Simulation summary

Compound; System; Theory; Remark; log10(equilibrium coverage) of the molecularly adsorbed species at 250 °C, as a fraction of sites and with reactions neglected
amorphous SiO2 with 4.1 OH per nm²; "RuO4 adsorbed on a full inhibitor layer of butylphosphonic acid (bound by BuPO3H2 + OH* → PC4H10O3* + H2O; 3.4 per nm²), 1.45 nm² cell, gas at 10 Pa"; transition-state theory on HSE06-D3(BJ)//r2SCAN+rVV10; "not checked against measurements; one patch of a glass that a learned potential made; the slab has a lower form; with estimated vibrations"; -6.6
bare Ru(0001); "bis(ethylcyclopentadienyl)ruthenium adsorbed on a full inhibitor layer of methanethiol (bound by MeSH → CH3S* + ½ H2; 6.3 per nm²), less one molecule per cell,, 1.57 nm² cell, gas at 10 Pa"; transition-state theory on r2SCAN+rVV10; "not checked against measurements; with estimated vibrations"; -7.2
a-Si3N4 surface bearing 4.3 NH2 groups and 4.3 NH groups per nm²; "Mo(CO)6 adsorbed on a full inhibitor layer of benzotriazole (bound by benzotriazole + NH2* → C6H4N3* + NH3; 3.4 per nm²), less one molecule per cell,, 10 Pa gas pressure, 1.16 nm² cell"; transition-state theory on rev-vdW-DF2//r2SCAN+rVV10; "not checked against measurements; one patch of a glass that a learned potential made; the slab has a lower form; with estimated vibrations"; -8.2
pristine TiN(100); dicarbonyl(methylcyclopentadienyl)(nitrosyl)molybdenum adsorbed, 10 Pa gas pressure, 1.16 nm² cell; transition-state theory on r2SCAN+rVV10; not checked against measurements; 0.0